Simulation summary

When RbNaBe2F6 (Immm, #71) is calculated with r²SCAN, the B0 is 28 GPa. We ran GGA-PBE on InO(OH) (Pmn21) and found that its B0 is 114 GPa. We ran GGA-PBE on Ti2Sb (Cmce) and found that its B0 is 110 GPa. When TlNi2SbTe2 (P6_3/mmc, #194) is calculated with r²SCAN, the B0 is 57 GPa. When ZrV4N5 (R-3m, #166) is calculated with GGA-PBE, the B0 is 263 GPa. When KAg3S2 (C2/m, #12) is calculated with r2SCAN+rVV10, the B0 is 41 GPa. When LaPt2Si2 (P4/nmm, #129) (ISPIN = 1) is calculated with GGA-PBE, the B0 is 142 GPa. We ran GGA-PBE on ErFe2B2 (I4/mmm, #139) and found that its B0 is 122 GPa. We ran r²SCAN on PrAlSi (I4_1md, #109) and found that its B0 is 87 GPa. We ran r2SCAN+rVV10 on K2SiN2 (Ibam) (no spin) and found that its B0 is 53 GPa. Measurements on CuAlSe2 (chalcopyrite, I-42d) find a bulk modulus of 84 GPa. When CuAlSe2 (Pna21) is calculated with r²SCAN, the B0 is 71 GPa. When zircon-type TaBO4 is calculated with r²SCAN, the B0 is 299 GPa.